Calculated properties

hexagonal RuV3Ta2 [P63/mmc]; r²SCAN+rVV10; ρ_calc: 11.44 g/cm³; energy relative to the most stable decomposition products: 20 meV/atom; crystal binding energy relative to isolated atoms: 6.66 eV/atom; density of states at the Fermi level: 0.87 per eV per atom